## amorphous ternary oxide containing indium and gallium in a mole ratio of 1 to 2, O atom (neighbours Ga at 1.75 Å (which has 3 O), In at 2.15 Å (5 O), In at 2.26 Å (7 O); 2.79 Å from the defect) at an O vacancy (charge +2; the missing O was bonded to 2 Ga; nearest metals Ga at 2.2 Å, Ga at 2.7 Å, Ga at 2.9 Å, In at 3.4 Å and In at 3.5 Å), 1 eV smearing, energy calibration from the experimental ZnO peak position
r2SCAN with half a core hole results
remark: such values missed their lab check; a learned potential made the glass
onset of the O K-edge absorption (where the cross-section reaches 0.25 Mb): 531.01 eV
centroid of the O K-edge absorption (over 528 to 548 eV): 538.70 eV
peak energy of the O K-edge absorption (1st of 5 peaks): 532.4 eV
peak energy of the O K-edge absorption (2nd of 5 peaks): 534.3 eV
peak energy of the O K-edge absorption (3rd of 5 peaks): 537.1 eV
peak energy of the O K-edge absorption (4th of 5 peaks): 540.2 eV